With r2SCAN+rVV10, we obtain for a single O adatom on monolayer MoTe2 a d(ad–Te), shortest, most stable site of 1.83 Å, an adsorption height at the most stable site, measured from the clean surface's topmost atom of 1.60 Å, a Bader charge in the ground-state adsorption site of -1.03 e and a magnitude of the adatom's Hirshfeld magnetic moment (spin only) at the lowest-energy site of 0.00 μ_B.